Formula & Symmetry & Functional & Remark & ΔE_f [eV/atom] \\
\hline
Na2AsH & I4mm & MS2 & - & -0.37 \\
MgY2Ag & P4mm & r2SCAN & - & -0.11 \\
Mg2Lu2Zr & I4/mmm & rev-vdW-DF2 & doubtful: it includes the strain energy of another functional's geometry & -0.03 \\
YAlGe & P-6m2 & r2SCAN & - & -0.69 \\
ZrRuAuZn & I-4m2 & HSE06 & doubtful: it includes the strain energy of another functional's geometry & -0.46 \\
ordered PbS0.4Se0.6 & I4/mmm & r2SCAN+rVV10+SOC & - & -0.58 \\
Tl2HSBr & P21/m & LDA & - & -0.62 \\
Na3TaSSe3 & R3m & SG4 & doubtful: it includes the strain energy of another functional's geometry & -0.91 \\
MgAg2Sn & P4/mmm & HSE06 & doubtful: it includes the strain energy of another functional's geometry & -0.12 \\
SnPbC3Si3 & Pm & SOGGA & - & 0.55 \\
MgScSe2 & R-3m & vdW-DF3-opt2 & - & -1.42 \\
ordered AlAs0.25Sb0.75 & P3m1 & r2SCAN & - & -0.31 \\
Ga7P3As4 & R3m & r2SCAN & - & -0.48 \\
SrCaMg4Ga2Sn2 & Amm2 & PET-MAD-S 1.6 (machine-learned potential) & - & -0.44 \\
ordered Al2Se1.5S1.5 & P1 & SOGGA & - & -0.86 \\
BaMgSe2O6 & R-3 & SevenNet-0+D3(BJ) (machine-learned potential) & - & -1.86 \\